First-principles data

* Cu3P2O8 in R3, neutral H interstitial, 26-atom cell: HSE06 (remark: not the ground state; doubtful) computed max. energy gap near E_F 2.756 eV
* Cu2SiS3 in Cmc21: r2SCAN computed max. energy gap near E_F 1.536 eV, computed E_gap (HOMO-LUMO) 1.536 eV; vs lab value: Cu2SiS3 (phase not stated): band gap = 2.56 eV
* Al₂CaO₄ in P2₁/m, substitutional Nb impurity at the Al site (site 2 of 2), sublattice concentration 1/8: HSE06 computed max. energy gap near E_F 3.739 eV, computed E_gap (HOMO-LUMO) 2.068 eV, net spin magnetic moment per cell 2 μB
* AlB₃P₄ in R3m, substitutional N impurity at the P site (site 3 of 4), sublattice concentration 1/16: r²SCANh computed max. energy gap near E_F 1.072 eV, computed E_gap (HOMO-LUMO) 1.072 eV